1. Zn2Hg2SSe3 in P3m1: DFT (r2SCAN) mean atomic volume 25.1 Å^3/atom
2. GaAl₂BP₄ in Pmm2, pressure: 4.5 GPa: SevenNet-l3i5 (machine-learned potential) mean atomic volume 17.0 Å^3/atom
3. As₂S₅ in Fdd2: DFT (r2SCAN) mean atomic volume 30.2 Å^3/atom
4. Ca₂BiSbO₆ in R3̄: r²SCAN+D3(BJ)-ATM mean atomic volume 14.0 Å^3/atom
5. Co₄Ga₃Ge in P4/mmm: hybrid DFT (HSE06) (remark: doubtful) mean atomic volume 11.9 Å^3/atom
6. Cd₄SSe₂Te in R3m: SOGGA11 mean atomic volume 23.6 Å^3/atom
7. Sr₄CdHgP₂As₂ in Pm: hybrid DFT (HSE06) mean atomic volume 30.0 Å^3/atom
8. La₄SeS₃F₄ in Fmm2: DFT (r2SCAN) mean atomic volume 20.3 Å^3/atom
9. Zr₂InN in R3̄m: PET-OMAD-S (machine-learned potential) mean atomic volume 17.1 Å^3/atom
10. Hf₂MoN₃ in Immm: PET-OMat-S (machine-learned potential) mean atomic volume 11.2 Å^3/atom
11. AcScSeO₆ in P312: SevenNet-0+D3(BJ) (machine-learned potential) mean atomic volume 14.0 Å^3/atom
12. Mg4ZnHgO6 in C2/m: MACE-MPA-0 (machine-learned potential) mean atomic volume 10.7 Å^3/atom